Computed values

compound	system	functional	result
transition state of the gas-phase ligand exchange Co(acac)2 + Si2H6 → CoH(acac) + CH3C(O)CHC(CH3)OSiH2SiH3	quartet path; acac: acetylacetonate	ωB97X-D3(BJ)	forming Si–O bond length 1.85 Å; Mayer's bond order for the nascent silicon-oxygen bond 0.58
first transition state in the aqueous cleavage of the Si-O bond of Si(CH3)2(OH)-OSi(OH)3 (a cluster model of a low-k organosilicate) by F⁻ with NH4⁺	3 further explicit waters, etchant at 1 mol/L, its parts already together, associative path; at this point: Si-F forms	B3LYP-D4/C-PCM	Si–O(leaving group) distance 1.662 Å; modulus of the imaginary frequency ω_i 148 cm^-1; forming Si–F bond distance 2.268 Å; bond angle between the attacking and departing groups 83 degrees
fourth intermediate in the aqueous cleavage of the Si-O bond of Si(OH)F2-OSiH3 (a cluster model of SiO2) by F⁻	4 further explicit waters, etchant at 1 mol/L, associative path; at this point: adduct	B3LYP-D4/C-PCM	Si–O(leaving group) distance 2.024 Å
TS2 (Si(OH)3-OSiH3 + H3PO4, Si–O cleavage, SiO2 cluster model, aq.)	no further explicit waters, etchant at 1 mol/L, associative path; at this point: Si-O breaks	B3LYP-D4/C-PCM	Si–O(leaving group) distance 2.321 Å; modulus of the imaginary frequency ω_i 98 cm^-1
intermediate in the aqueous cleavage of the Si-O bond of SiF-O at a corner of the cube Si8O12, whose other corners bear H (a cluster model of SiO2) by H3PO4	3 further explicit waters, etchant at 1 mol/L, associative path; at this point: adduct	B3LYP-D4/C-PCM	Si–O(leaving group) distance 1.648 Å
first intermediate in the aqueous cleavage of the Si-O bond of Si(OH)2-O in the ring Si(OH)2O(SiH2O)4 (a cluster model of SiO2) by HF with H3PO4	3 further explicit waters, etchant at 1 mol/L, its parts already together, associative path; at this point: adduct	B3LYP-D4/C-PCM	Si–O(leaving group) distance 1.784 Å; new Si–F bond length 1.710 Å; angle between the newly formed bond and the leaving-group bond 177 degrees
the transition state of the gas-phase ligand exchange SiH2(OCH3)2 + SiH4 → SiH3OCH3 + SiH3OCH3	singlet path	ωB97X-D3(BJ)	forming Si–O bond length 1.87 Å; Mayer's bond order for the nascent silicon-oxygen bond 0.57
intermediate in the aqueous cleavage of the Si-O bond of Si(CH3)(OH)2-OSiH3 (a cluster model of a low-k organosilicate) by F⁻	1 further explicit water, etchant at 1 mol/L, associative path; at this point: adduct	B3LYP-D4/C-PCM	Si–O(leaving group) distance 1.780 Å; new Si–F bond length 1.801 Å; angle between the newly formed bond and the leaving-group bond 175 degrees
the first transition state in the aqueous cleavage of the Si-O bond of Si(OH)3-OC(O)CH3 (a cluster model of deposited SiO2) by acid hydrolysis with H3O⁺	3 further explicit waters, etchant at 1 mol/L, associative path; at this point: Si-O forms	B3LYP-D4/C-PCM	Si–O(leaving group) distance 1.725 Å; modulus of the imaginary frequency ω_i 156 cm^-1; forming Si–O bond distance 2.336 Å; bond angle between the attacking and departing groups 177 degrees
the transition state of the gas-phase ligand exchange Nb(CH3O)5 + SiH3N(CH3)2 → Nb(N(CH3)2)(CH3O)4 + SiH3OCH3	singlet path, step 2 of 2	ωB97X-D3(BJ)	separation of the silicon and oxygen atoms between which the reaction forms a bond 1.65 Å; bond order (Mayer) of the Si–O bond formed on going from reactants to products 1.08
second intermediate in the aqueous cleavage of the Si-O bond of SiF3-OGa(OH)2(H2O) (a cluster model of a silicate of Ga) by OH⁻	3 further explicit waters, etchant at 1 mol/L, associative path; at this point: adduct	B3LYP-D4/C-PCM	Si–O(leaving group) distance 1.623 Å
the first intermediate in the aqueous cleavage of the Si-O bond of SiF3-OSiH3 (a cluster model of SiO2) by OH⁻	4 further explicit waters, etchant at 1 mol/L, associative path; at this point: adduct	B3LYP-D4/C-PCM	Si–O(leaving group) distance 1.662 Å
first intermediate in the aqueous cleavage of the Si-O bond of Si(OH)3-OH by HF	6 further explicit waters, etchant at 1 mol/L, associative path; at this point: adduct	B3LYP-D4/C-PCM	Si–O(leaving group) distance 1.683 Å; new Si–F bond length 1.796 Å; angle between the newly formed bond and the leaving-group bond 88 degrees
transition state 2 for aqueous-phase rupture of the Si–O bond by HF plus H3O⁺ in a Si(OH)3-OSi(OSiH3)3 cluster representing SiO2	3 further explicit waters, etchant at 1 mol/L, its parts already together, associative path; at this point: H transfer	B3LYP-D4/C-PCM	Si–O(leaving group) distance 1.833 Å; modulus of the imaginary frequency ω_i 447 cm^-1
first transition state (TS1) for OH⁻ attack on Si(OH)3-OSiH3 (a cluster representing SiO2) leading to Si–O bond rupture in water	6 further explicit waters, etchant at 1 mol/L, associative path; at this point: Si-O forms and H transfer	B3LYP-D4/C-PCM	Si–O(leaving group) distance 1.667 Å; modulus of the imaginary frequency ω_i 203 cm^-1; forming Si–O bond distance 2.369 Å; bond angle between the attacking and departing groups 176 degrees
second transition state in the aqueous cleavage of the Si-O bond of Si(OH)3-OH by OH⁻ with N(CH3)4⁺	3 further explicit waters, etchant at 1 mol/L, its parts already together, associative path; at this point: Si-O breaks	B3LYP-D4/C-PCM	Si–O(leaving group) distance 2.382 Å; modulus of the imaginary frequency ω_i 174 cm^-1